the reaction CH2CH* → CH2* + CH* on Ru(10-11) by optB88-vdW//rev-vdW-DF2 (remark: the same calculation in rev-vdW-DF2 missed its lab check) => activation barrier from the adsorbed reactant 0.76 eV
low-density amorphous InGaZnO4 (5.24 g/cm³), In atom (bonded to 6 O at 2.09 to 2.63 Å), pristine structure from quench run 4 by HSE06 on r²SCAN geometries (remark: such values missed their lab check, which had only other elements; a learned potential made the glass) => quadrupole coupling C_Q of ¹¹⁵In -125 MHz
surface reaction CCC_ads → C2_ads + C_ads over Ir(111) by harmonic transition-state theory on RPBE//rev-vdW-DF2 => log10 of the forward rate constant in s⁻¹ (200 °C) 2.7, log10 of the forward rate constant in s⁻¹ (300 °C) 4.5, log10 of the forward rate constant in s⁻¹ (400 °C) 5.8, log10 of the backward rate constant in s⁻¹ (300 °C, per site at unit coverages) 1.0
amorphous SiO2 with 4.1×10¹⁴ OH/cm², Mo(CO)6 adsorbed on a full inhibitor layer of butyltrihydroxysilane (bound by Si(nBu)(OH)3 + H* → SiC4H11O2* + H2O; 2.8 per nm²), cell footprint 1.45 nm² by r²SCAN+rVV10 (remark: one patch of a glass that a learned potential made; the slab has a lower form) => shortest distance from the molecule's O to an inhibitor's H 2.55 Å, height of the precursor's Mo above the undisturbed layer's top heavy atom 0.1 Å, net Bader charge of the adsorbed molecule -0.03 e